Computed values

Formula; Space group; System; Method; Remark; Defect formation energy [eV]
zinc-blende indium arsenide; F-43m, cubic; neutral arsenic vacancy, 32-atom supercell, In-rich conditions; r2SCAN+D4; -; 2.27
gallium antimonide; I-4m2, tetragonal; neutral antimony vacancy, 32-atom supercell, Ga-rich conditions; LDA; doubtful: it includes the strain energy of another functional's geometry; 1.41
YPbPSe; P4/mmm, tetragonal; neutral antisite phosphorus on the selenium sublattice, 32-atom supercell, referenced to the pure elements; PBE; -; 1.19
B2 ruthenium aluminide; Pm-3m, cubic; neutral ruthenium vacancy, 32-atom supercell, Ru-rich conditions; MACE-MPA-0 (machine-learned potential); -; 1.39
quartz-type germania; -; neutral germanium vacancy, 27-atom supercell, Ge-rich conditions; PBE; doubtful: it includes the strain energy of another functional's geometry; 10.99
WMo3Te8; Pmm2, orthorhombic; neutral antisite molybdenum on the tellurium sublattice (site 2 of 4), 24-atom supercell, referenced to the pure elements; rVV10; -; 3.85
TaHf5CN5; P3m1, trigonal; neutral nitrogen vacancy (site 1 of 5), 36-atom supercell, referenced to the pure elements; PBEsol; doubtful; 2.31
GeSi2; P3m1; neutral Ge vacancy (site 2 of 2), 24-atom cell, Ge-rich; r2SCAN; doubtful: it includes the strain energy of another functional's geometry; 2.85
Mo6GaAl; Pm-3, cubic; neutral gallium vacancy, 32-atom supercell, referenced to the pure elements; PBEsol; -; 3.77
Sn2S3Se; P3m1, trigonal; neutral native sulfur interstitial, 36-atom supercell, referenced to the pure elements; r2SCAN+rVV10; doubtful: it includes the strain energy of another functional's geometry; 1.29
Ti3Ta3Al2C4; P3m1, trigonal; neutral carbon vacancy (site 2 of 4), 48-atom supercell, referenced to the pure elements; PBEsol; -; 2.67
MoNbS2Se2; P3m1; neutral S vacancy (next to 3 Mo), 24-atom cell, from the pure elements; PBE+D3(BJ); -; 3.63
BeCd3Zn2S6; P3m1, trigonal; neutral sulfur vacancy (site 5 of 6), 36-atom supercell, referenced to the pure elements; PBEsol; -; 2.07
PtSeS; P3m1, trigonal; neutral oxygen in an interstitial position, 36-atom supercell, referenced to the pure elements; rev-vdW-DF2; -; -0.10
ScGaN2; P3m1, trigonal; neutral scandium vacancy, 36-atom supercell, referenced to the pure elements; MACE-MPA-0 (machine-learned potential); -; 6.47
GeBi2Sb2Te7; P3m1, trigonal; neutral antisite antimony on the bismuth sublattice (site 1 of 2), 36-atom supercell, referenced to the pure elements; rev-vdW-DF2; -; 0.23